DFT results

Within DFT-r2SCAN, hexagonal Fe3Ta2Ge [P6_3/mmc] is found to have an enthalpy of formation of -0.24 eV atom⁻¹. tetragonal Al3Ti2 [P4/m] was studied in DFT-r2SCAN, where its theoretical density equals 3.69 g/cm³, its formation energy with respect to competing phases equals 1 meV per atom, its E_coh per atom equals 4.49 eV atom⁻¹ and its electronic density of states at the Fermi level N(E_F) equals 0.59 per eV per atom. Within RPBE, the hexagonal Ti2SiN (10-10) surface [P6_3/mmc] is found to have a RPBE adsorption energy of H of -0.11 eV, a RPBE adsorption energy of S of -1.61 eV and a difference in energy of adsorption (H minus S) at the GGA-RPBE level of 1.51 eV. Within r2SCAN+rVV10, the rhombohedral ScKS2 (10-11) surface [R-3m] is found to have a surface energy of 0.68 J/m². cubic Rh2MnO4 [Fd-3m] was studied in r2SCAN+U+rVV10, where its calculated minimum direct energy gap equals 1.28 eV. CuPt-ordered Ga2AsP [R3m] was studied in DFT-r2SCAN, where its theoretical density equals 4.74 g/cm³, its formation energy with respect to competing phases equals 10 meV per atom and its E_coh per atom equals 3.46 eV atom⁻¹. Within r2SCAN+rVV10, monoclinic In3LaI6 [P2_1/c] is found to have a theoretical density of 4.87 g/cm³, a formation energy with respect to competing phases of 54 meV per atom and an E_coh per atom of 3.03 eV atom⁻¹. The (111) surface of SrLa2O4 [Fd-3m] was studied in DFT-r2SCAN, where its surface energy equals 1.04 J/m².